InAlO3 in R32, #155 was studied in MACE-MPA-0 (machine-learned potential), where its cell volume per atom equals 10.8 A^3/atom.
Within DFT-PBEsol, ordered Ti0.5Zr0.5O2 in Pc, #7 is found to have a cell volume per atom of 10.8 A^3/atom.